Simulation summary

HSE06 ΔSCF on r²SCAN+rVV10 geometries run on bare InP(110) surface, O atom (in O3Ru; bonded to Ru, and to P and In of the surface) of reacted RuO4 (split into O3Ru (on In and P) and O (on In and P)), coverage 0.68 per nm² (remark: its lab check passed, but had no case like this; other products may be lower) finished: O 1s binding energy (referenced to the vacuum level of the adsorbate-free surface, calibrated to one measured line) = 536.46 eV
PBEsol on HSE06 geometries run on wurtzite AlN, Ca–Ca defect pair (Ca_Al–Ca_Al), charge 0, spin 1, about C1 symmetry, nucleus: Ca with 5 N at 2.16 to 2.70 Å, part of the defect, 2.27 Å from the atom with the most spin finished: CQ(⁴³Ca) = 3.41 MHz, net unpaired spin inside the atomic Voronoi polyhedron = 0.052 electrons
r2SCAN run on HfZrO4 (space group Pc, monoclinic), Al–Y defect pair (Al_Hf–Y_Hf), polar orthorhombic phase, Hf and Zr in alternate (001) planes, charge -2, atom: Al with 6 O at 1.90 to 2.05 Å, part of the defect finished: net Bader charge on Al in the ground state = 2.52 e
ωB97M-V with measured sublimation enthalpies and rev-vdW-DF2's formation energy of the solid run on reaction CoCp2(g) + 2 SiHCl3(g) + H2(g) → CoSi(s) + SiCl4(g) + 2 CpH(g) + 2 HCl(g) (remark: this method missed its lab check) finished: heat of reaction at 298 K (ΔH) = -0.46 eV
ωB97X-D3(BJ) run on gaseous ZrPh(OMe)3⁺, doublet, rearranged, cation of: trimethoxo(phenyl)zirconium finished: shortest d(Zr–C) = 2.782 Å, shortest d(Zr–O) = 1.890 Å
PBEsol on HSE06 geometries run on MgO (space group Fm-3m), F on O's site next to a vacancy of Mg, charge 0, spin 1/2, about C4v symmetry, nucleus: Mg with 6 O at 2.01 to 2.23 Å, 2.23 Å from the atom with the most spin (remark: HSE06, which gave the structure, may spread the hole too far) finished: ²⁵Mg NQCC = 2.53 MHz, net unpaired spin inside the atomic Voronoi polyhedron = 0.006 electrons
r²SCAN ΔSCF run on zincblende GaAs, As–Be defect pair (As_Ga–Be_Ga), charge -1, atom: Be with 4 As at 2.29 Å, part of the defect (remark: such values missed their lab check, which had only other elements; one k-point can split like atoms by about 0.3 eV; functionals differ on Be's initial-state shifts; less sure, as charge may have moved towards the hole) finished: final-state contribution to the Be 1s core-level shift relative to Be on the Ga site in charge state -1 = -0.02 eV
LAK ΔSCF on r²SCAN geometries run on a-InGaZnO (In:Ga:Zn = 1:1:2), Zn atom (with a share of the trapped electrons; neighbours O at 1.90, 2.02 and 2.09 Å; nearest metal Ga at 2.46 Å; 1.81 Å from the defect) at an O vacancy with one H 2.1 Å away (charge -1; as H on metal; the missing O was bonded to 1 Ga and 3 Zn; the metals nearest to the vacant site are Ga at 1.5 Å, Zn at 1.7 Å, Zn at 1.8 Å, Zn at 2.0 Å and Zn at 3.3 Å) (remark: not checked against measurements; a learned potential made the glass; it may ionize in a larger cell; metals trap two of the electrons, and in HSE06 such forms are almost never as stable as charge +1; without the cell's charged background, about 0.2 eV higher per unit of positive charge) finished: zinc 2p core-level binding energy minus its mean value in the film without defects = -0.06 eV
rev-vdW-DF2 on r²SCAN+rVV10 geometries run on one Se atom on freestanding h-BN monolayer with a 4-atom nanopore (one B and its 3 nearest neighbours missing) (remark: barely checked against measurements) finished: atomic binding energy at the strongest binding site (free-atom reference, exothermic positive) = 4.19 eV, energy relative to an adatom on the pristine sheet, at its deepest site = -3.52 eV
DD-PBE0 on HSE06 geometries run on 4H-SiC, As–B defect pair (As_Si–B_C), 4H polytype, charge +1, spin 1/2, on the quasi-cubic site of C and the quasi-cubic site of Si, about C1 symmetry, nucleus: Si with 3 C at 1.87 to 1.90 Å and 1 B at 2.00 Å, 2.0 Å from the atom with the most spin (remark: probably depends on the cell's size) finished: net unpaired spin inside the atomic Voronoi polyhedron = 0.063 electrons
r2SCAN run on molybdenum interstitial in amorphous TiSi2O6, charge +2, mean over cells (remark: not checked against measurements; a learned potential made the glass) finished: barrier to diffuse 10 Å from its lowest-energy site = 2.42 eV
r²SCAN-D4//ωB97X-D3(BJ) run on ligand exchange Rh(acac)(COD) + BCl3 → Rh(COD)Cl + BCl2OC(CH3)(CHC(CH3)(O)) in the gas phase, acac: acetylacetonate, cod: 1,5-cyclooctadiene (remark: not checked against measurements) finished: reaction enthalpy ΔHr (298 K) = -37.6 kJ/mol
PBEsol ΔSCF on r²SCAN geometries run on hexagonal BN, B–O defect pair (B_N–O_N), at the measured lattice, charge -1, atom: O with 3 B at 1.44 to 1.59 Å, part of the defect (remark: such values missed their lab check) finished: O 1s XPS chemical shift vs. O on the N site (q = +1) = -2.49 eV
r²SCAN with semicore states run on non-crystalline Ga-Zn oxide of metal composition Ga:Zn = 1:5, Zn atom (bonded to 4 O at 1.93 to 2.00 Å), defect-free, quenched sample 4 (remark: such values missed their lab check; a learned potential made the glass) finished: ⁶⁷Zn quadrupole coupling constant (C_Q) = -17.5 MHz
r2SCAN run on amorphous Ga-Zn oxide (Ga:Zn = 1:2), Zn atom (neighbours O at 1.93, 1.95 and 2.02 Å; H at 1.66 Å; nearest metal Zn at 2.92 Å; 1.66 Å from the defect) at an O vacancy holding one H (charge -1; as H on metal; the missing O was bonded to 1 Ga and 2 Zn; nearest metals Zn at 1.4 Å, Ga at 1.6 Å, Zn at 2.3 Å, Zn at 3.2 Å and Zn at 3.3 Å) (remark: not checked against measurements; a learned potential made the glass; metals trap two of the electrons, and in HSE06 such forms are almost never as stable as charge +1; without the cell's charged background, about 0.2 eV higher per unit of positive charge; with the core hole its sign may differ) finished: Zn 1s XPS binding energy shift (initial-state approximation) referenced to the mean of all Zn sites in the defect-free film = 0.22 eV, initial-state chemical shift of the Zn 1s XPS binding energy from the same atom's defect-free value = 0.57 eV
HSE06 run on zinc-blende GaSb (space group F-43m), vanadium (V, which isn't a vacancy) on Ga's site finished: nearest-neighbor V-Sb distance (charge state -1) = 2.66 Å, magnitude of the V displacement from its lattice site for defect charge -1 = 0.11 Å